First-principles data

bare tetragonal SrTiO3(001), TiO2-ended, ordered monolayer of the carboxylic acid C7H6O2 (R-COOH → RCOO* + H*, R = phenyl, H* on a surface anion), molecules packed at 2.2 per nm², 2 to a cell by optB88-vdW on rev-vdW-DF2 geometries (remark: not checked against measurements) → reaction energy per molecule (from the uncoated surface and the gas, negative if favourable) -2.65 eV
rutile SnO2, clean (110) surface, ordered monolayer of the carboxylic acid C7HF5O2 (R-COOH → RCOO* + H*, R = pentafluorophenyl, H* on a surface anion) by r2SCAN+rVV10 on rev-vdW-DF2 geometries (remark: this kind of calculation missed its lab check; sensitive to the slab's thickness) → packing density with the lowest energy per molecule (out of 1.86, 2.33 and 3.11) 1.86 molecules/nm²
methyl-terminated OSG (SiCOH) with Me/Si ≈ 0.33 (Si30C10O55H30 cell), reaction Si-O + HBr → Si-Br + H-O of one molecule with one Si-O bond, attack on Si bonded to 3 O and 1 C, cleaving one typical 1.63 Å bond to O that bridges 2 Si at 144° by rev-vdW-DF2 on r2SCAN+rVV10 geometries (remark: the same calculation in r2SCAN+rVV10 missed its lab check on reaction energies; the glass is a bond-switching model; the attacked bond doesn't fully break) → reaction energy (from the free gas and the empty glass, negative if favourable) 1.12 eV
alpha-quartz SiO2 in P3221, Hf on Si's site next to S on O's site, in its lowest form at each charge by DD-r2SCAN (remark: not checked against measurements) → lowest principal value of the elastic dipole (positive if it expands the crystal) (charge 0) 2.7 eV, middle principal value of the elastic dipole (positive if it expands the crystal) (charge 0) 8.9 eV, highest principal value of the elastic dipole (positive if it expands the crystal) (charge 0) 17.1 eV
wurtzite GaN in P63mc, Sc on Ga's site next to a vacancy of Ga, charge -2, spin 1/2, about C1 symmetry, nucleus: Sc with 4 N at 1.94 to 2.17 Å, part of the defect, 4.59 Å from the atom with the most spin by DD-PBE0 on HSE06 geometries → net spin on the atom (in its Voronoi cell) 0.001 electrons
polar o-Hf0.5Zr0.5O2 co-doped on the cation sublattice with Sr (3.12%) and W (3.12%), no applied stress, random alloy modelled by one Hf15Zr15SrWO64 SQS, single-domain, axis convention: 1 the longest axis, 3 parallel to P on the fluorite-referenced branch by DFT-PBEsol (remark: not checked against measurements) → piezoelectric constant e33 -1.56 C/m², piezoelectric constant e31 -2.05 C/m², piezoelectric constant e32 -1.65 C/m², piezoelectric constant e15 -0.29 C/m², piezoelectric constant e24 0.73 C/m²
cubic WN in Pm-3m, O in an interstitial position, energetically preferred kick-out site, O on the N site with the N atom pushed off-lattice, O coordinated by 4 W by DFT (r2SCAN) → shortest O-W distance 2.11 Å, distance of O from the nearest ideal N site (a vacated one) 0.01 Å
α-quartz GeO2, N substitutional on O, net spin moment: 2 μB for charge +1, 1 μB for charge 0 by HISS (remark: the same atoms are lower as another defect; from an extrapolated curve; such barriers missed their lab check, and real ones can be far lower) → classical capture barrier from the configuration-coordinate curves (electron capture at charge +1) 1.09 eV
gaseous RhCp(CO), name: carbonyl(cyclopentadienyl)rhodium by binary-encounter-Bethe (BEB) theory on G0W0 levels//ωB97X-D3(BJ) (remark: not checked against measurements; a ground state's spin is unsure) → total electron-impact ionization cross section at 8 eV 0.269 Å², total electron-impact ionization cross section at 10 eV 1.23 Å², total electron-impact ionization cross section at 12 eV 2.70 Å², total electron-impact ionization cross section at 15 eV 5.04 Å², total electron-impact ionization cross section at 20 eV 9.55 Å², total electron-impact ionization cross section at 30 eV 16.0 Å²
gas-phase dissociative electron attachment e⁻ + SeCl(NEt2) → SeCl + NEt2⁻ by PBE0-D3(BJ)//ωB97X-D3(BJ) (remark: not checked against measurements) → thermochemical threshold energy at 0 K 1.68 eV
antiparallel bilayer of GaSe-type AlSe on PtSe2 midway between AbC AccA and AbC BaaB stacking, bottom-up stacking notation, uppercase anions, strained into a commensurate 1×1 cell by r2SCAN+rVV10 (remark: not checked against measurements) → energy relative to AbC AccA stacking 14.28 meV per unit cell, interlayer spacing between the facing atomic planes 3.341 Å, electrostatic potential step (vacuum above minus below) 176.4 mV
Si(110), with one H on each top Si atom, etch step (*Si)SiCl3 → *SiCl + SiCl2(g) (SiCl2 leaving; once the site has reacted with 2 HCl), 1.25 nm² cell by HSE06-D3(BJ)//r2SCAN+rVV10 with a CCSD(T) cluster correction (remark: r2SCAN+rVV10 missed its lab check on barriers; a higher saddle may lie on the way; a lower path may exist; other bonds change too) → activation barrier 0.73 eV
Ti(CH3)Cl3(ads) → Ti(CH2)Cl3(ads) + H(ads) on TiSi2(111) (C54 phase, Si termination, Ti precoverage 17.6 nm⁻²), 1.36 nm² surface supercell by harmonic transition-state theory on rev-vdW-DF2 (remark: this method missed its lab check on clean surfaces' barriers; the program warned about an electronic state; it may split as it lands; may be too fast, as any rise to the separated fragments isn't counted) → log10 of the forward rate constant in s⁻¹ (200 °C) 9.8, log10 of the forward rate constant in s⁻¹ (300 °C) 10.3, log10 of the forward rate constant in s⁻¹ (400 °C) 10.7
Si (Fd-3m) with O on 1.56% of the Si sites (7.7×10²⁰ cm⁻³), periodic array of neutral dopants, at the undoped r2SCAN lattice, site symmetry mm2, no spin-orbit coupling by HSE06 on r2SCAN geometries (remark: not checked against measurements; one dopant per cell can't show mixed charge states) → number of free carriers per dopant in the host's bands 0.00
amorphous InGaZnO_x (In/Ga/Zn molar ratio 3/1/2), O atom (bonded to 1 In and 3 Zn; 3.10 Å from the defect) at an O vacancy holding two H (charge 0; as two H on metals; the missing O was bonded to 1 In and 2 Zn; nearest metals Zn at 2.0 Å, In at 2.0 Å, Zn at 2.3 Å, In at 3.2 Å and Ga at 3.5 Å) by HSE06 on r2SCAN geometries (remark: such values missed their lab check; a learned potential made the glass) → quadrupole coupling C_Q of ¹⁷O 2.47 MHz
product complex (PC) for NiCl2 + HI → NiClI + HCl (protolysis, gas phase), multiplicity = 3 by ωB97M-V//ωB97X-D3(BJ) (remark: not checked against measurements) → enthalpy at 298 K relative to the separated reactants -51.6 kJ/mol
HfO2 in Pca21, N on O's site next to Sr on Hf's site, charge -1, at a 3-fold site of O, C1 symmetry by HSE06 at r2SCAN's lattice → bond length N-O (at the defect) 1.525 Å
gas-phase conversion of AlCl3 to Al(PH2)Cl2 via protonolysis by PH3 with release of HCl by PW6B95-D3(BJ)//ωB97X-D3(BJ) → reaction enthalpy at 298 K 97.7 kJ/mol
antipolar orthorhombic Pbca Hf0.5Zr0.5O2 with cation fractions of 3.12% gallium and 3.12% phosphorus, no applied stress, one SQS realization with cell contents Hf15Zr15GaPO64 by DFT (LDA) (remark: not checked against measurements) → shortest edge of the pseudocubic cell 4.966 Å, middle edge of the pseudocubic cell 5.024 Å, longest edge of the pseudocubic cell 5.190 Å
sapphire (Al2O3), Mg-Y pair (Mg_Al–Y_Al), charge +1, spin 1, about C1 symmetry, nucleus: Al with 6 O at 1.83 to 2.01 Å, 1.88 Å from the atom with the most spin by DD-PBE0 on HSE06 geometries → quadrupole coupling eQVzz/h of ²⁷Al -2.91 MHz, net spin on the atom (in its Voronoi cell) -0.009 electrons
HfZrO4 in Pc, N in an interstitial position, total magnetization (μB): 0 for q = +5, 1 for q = +4, metastable minimum for q = +5 by HISS (remark: one charge is never the lowest (negative U); an unsure charge correction; a lower structure may be missing) → mass-weighted displacement ΔQ between the charge states (+5/+4) 3.35 amu^½ Å, largest displacement of an atom between the charge states (+5/+4) 0.33 Å
Pca2₁ Hf0.5Zr0.5O2 with 3.12% Al on cation sites and 1.56% H on anion sites, fully relaxed at zero stress, one Zr16Hf15AlO63H special quasirandom structure, uniform switching path that exchanges the polar and spacer layers by DFT (LDA) (remark: not checked against measurements) → energy of the reversed state relative to the start, with the dopants left in place 17.1 meV per formula unit, spontaneous polarization (half the charge switched along c) 54.2 μC/cm²
a bilayer of PtSSe (Se-Pt-S from the bottom) on PtS2 in AbC AbC stacking, sites lettered from the bottom, anions in capitals, strained to a common lattice by HSE06 on r2SCAN+rVV10 geometries (remark: not checked against measurements) → valence band maximum relative to the vacuum above (at 0.23 of the way from Γ to K) -6.769 eV, share of the valence band maximum on layer 1 from the bottom 36 %, share of the valence band maximum on layer 2 from the bottom 64 %, conduction band minimum relative to the vacuum above (at 0.50 of the way from Γ to M) -5.132 eV, share of the conduction band minimum on layer 1 from the bottom 78 %, share of the conduction band minimum on layer 2 from the bottom 22 %
monoclinic Ga2O3, Be-Ca pair (Be_Ga–Ca_Ga), charge -1, spin 1/2, on the Ga site with 4 O at a mean 1.84 Å and the Ga site with 6 O at a mean 2.00 Å, about C1 symmetry, nucleus: Ga with 4 O at 1.84 to 1.87 Å, 2.92 Å from the atom with the most spin by PBEsol on HSE06 geometries (remark: the isotropic part lacks core polarization) → isotropic ⁶⁹Ga hyperfine coupling a -24.5 MHz, axial ⁶⁹Ga hyperfine coupling b (A∥ = a + 2b) 0.70 MHz
amorphous Ga-Zn oxide (Ga:Zn = 1:5), Zn atom (bonded to 3 O at 1.87 to 1.89 Å), defect-free, quenched sample 4 by r2SCAN with semicore states (remark: such values missed their lab check; a learned potential made the glass) → quadrupole coupling C_Q of ⁶⁷Zn 60.3 MHz
reaction acac* → CH3C(O)CC(CH3)O* + H* on Co/Si-terminated CoSi2(110), acac: acetylacetonate by harmonic transition-state theory on r2SCAN+rVV10//rev-vdW-DF2 (remark: the same calculation in rev-vdW-DF2 missed its lab check on barriers; the surface itself rearranges) → log10 of the backward rate constant in s⁻¹ (300 °C, per site at unit coverages) 8.6
monoclinic ZrO2, Se substitutional on O, charge +3, spin 1/2, on the O site with 3 Zr at a mean 2.09 Å, about C1 symmetry, nucleus: O with 3 Zr at 2.07 to 2.18 Å, 2.49 Å from the atom with the most spin by hybrid DFT (HSE06) (remark: this charge is never the stable one) → principal ¹⁷O hyperfine value (smallest in size) -9.92 MHz, principal ¹⁷O hyperfine value (middle in size) -10.1 MHz, principal ¹⁷O hyperfine value (largest in size) -76.2 MHz, core-polarization part of the isotropic ¹⁷O hyperfine coupling 18.7 MHz
cubic AlAs in F-43m, tensile axis ∥ [221], all other σij = 0 by RPBE → true tensile stress (at 15% tensile strain) 11.7 GPa, true tensile stress (at 17.5% tensile strain) 12.3 GPa, true tensile stress (at 19% tensile strain) 12.4 GPa, true tensile stress (at 20% tensile strain) 12.3 GPa, true tensile stress (at 21.2% tensile strain) 12.0 GPa, true tensile stress (at 22.5% tensile strain) 11.5 GPa
wurtzite AlN in P63mc, Ca-Li pair (Ca_Al–Li_Al), charge 0, spin 1/2, about C1 symmetry, nucleus: Al with 4 N at 1.84 to 1.99 Å, 1.99 Å from the atom with the most spin by DD-PBE0 on HSE06 geometries → quadrupole coupling eQVzz/h of ²⁷Al 9.83 MHz, net spin on the atom (in its Voronoi cell) 0.006 electrons
trigonal Ta2N in P-3m1, isolated [0001] wire in vacuum, 1.02 nm in diameter,, wire stoichiometry Ta20N10, 30 atoms in the 1D unit cell by PBEsol on rescaled r2SCAN geometries (remark: not checked against measurements) → excess energy over the bulk crystal (0 K) 1.045 eV/atom, excess energy per nominal surface area (0 K) 3.22 J/m²
cubic Mg3CdTe4 in P-43m, Gd substitutional on Cd, ordered compound, μi set to the pure elements by r2SCAN+rVV10 with HSE06 band edges (remark: the guest's 4f shell is frozen; not checked against measurements) → formation energy with Fermi level in mid gap -1.63 eV, most stable charge with Fermi level in mid gap 1 e
single Ag adatom at a close-packed step of Al(100) by r2SCAN+rVV10 (remark: this method missed its lab check on barriers) → hopping barrier on the upper terrace 0.619 eV, hopping barrier along the step's foot 0.408 eV, barrier for descending the step by a hop, from its upper edge 0.726 eV, Ehrlich-Schwoebel barrier by a hop (descent saddle less terrace saddle) 0.108 eV, barrier for descending the step by exchange, from its upper edge 0.714 eV, Ehrlich-Schwoebel barrier by exchange (descent saddle less terrace saddle) 0.095 eV